DFT results

When interstitial H at the (101) twin boundary in MnP-type NiSi (0.99 solute atoms per nm²) is calculated with r²SCAN (remark: not checked against measurements; a lower structure may exist), the energy of segregation from the same kind of site in bulk NiSi to the most stable site (negative if bound) is -0.79 eV.